DFT results

PrRu2B in Pnma, (101) surface; RPBE; ΔE_ads of undissociated N2 at the RPBE level -1.70 eV
triclinic Al16Ba7LuO32 in P1; r²SCAN (remark: the magnetic order is undecided); magnetization M 0.02 μ_B/atom
hexagonal Co3GaGe2(20-21) in P6/mmm; r²SCAN; surface energy 1.67 J m⁻²
K2AgF4 in P21/c; HSE; calculated minimum vertical gap between the valence and conduction bands 2.77 eV
orthorhombic O4SeTe in Ima2, Bi on the Se site; r²SCAN, against HSE06's band edges; defect donor level below the conduction band edge 3.05 eV; deepest defect energy level (above the VBM or below the CBM, whichever is closer) 1.15 eV
tetragonal FGaO in P4_12_12; HSE (remark: without LO-TO splitting); highest Γ-point phonon frequency 787 cm-1
triclinic Bi4O19Ru6 in P1; r²SCAN; theoretical density 8.00 g/cm3; energy above the convex hull of competing phases 77 meV/atom; cohesive energy of the solid 4.62 eV/atom
rhombohedral BiAlO3 in R3c, neutral O vacancy, O-rich; r²SCAN; energy of formation 5.18 eV
hexagonal GaNZr2 in P6_3/mmc, dilute limit of Cl doping; GGA-PBEsol; heat of solution of chlorine on the nitrogen sublattice 0.47 eV; solution energy of Cl on the N site at saturation 2.89 eV; Cl_N defect relaxation volume ΔV_rel 10.2 Å3
Heusler InMgNi2 in Fm-3m; r²SCAN; bulk modulus B0 122 GPa
triclinic As2CsTe4 in P1; r²SCAN; formation energy per atom -0.30 eV/atom
TlBi2O6 in P42/mnm; r²SCAN; calculated E_gap 0.00 eV
GaAlSb2 in R3m; r²SCAN; modulus of elasticity in shear 33 GPa; Young's modulus 83 GPa
triclinic FeGeSi30 in P1, F interstitial defect; the study of a defect (r²SCAN, against HSE06's band edges); defect formation energy for a midgap Fermi level, minimized over the allowed atomic chemical potentials 2.05 eV; formation energy of the interstitial with the Fermi level at midgap, referenced to the pure element -2.17 eV
rhombohedral MoO6V3 in R3; r²SCAN+U+rVV10; formation energy per atom -2.37 eV/atom
LaHg2 in P6/mmm, (10-11) surface; RPBE (remark: relaxed again to a volume 9% larger than its try's); ΔE_H (RPBE) -0.03 eV